Calculated properties

According to r2SCAN+rVV10, a nanosheet of HfSnS₄ [No. 15] (2 layers) has a conduction band minimum below the vacuum level of 5.65 eV.

According to HLE17, a (110) slab of InGaSb₂ [No. 31] (8.7 Å film) has a VBM depth below vacuum of 5.59 eV.

According to PBEsol, a neutral O vacancy (V_O) (4-fold site) in ZnTiO₃ [No. 2] (30-atom cell, from the pure elements) has a ΔE_f of 4.59 eV.

According to SevenNet-0 (machine-learned potential), CdHg₂ZnS₄ [No. 121] (remark: without LO-TO splitting) has a highest optical phonon frequency at Γ of 274 1/cm.